bare m-HfO2(-111) surface, surface Hf atom (bonded to 6 O, and to Cl of the adsorbate; 1.3 Å below the adsorbate-free surface's top heavy atom) beside intact adsorbed AlMe2Cl, adsorbed at an areal density of 0.76/nm² | r2SCAN+rVV10 | smallest bond length d(Hf–O) 2.08 angstrom | distance from Hf to its farthest bonded O neighbor 2.19 angstrom | d(Hf–Cl_ads) 2.68 angstrom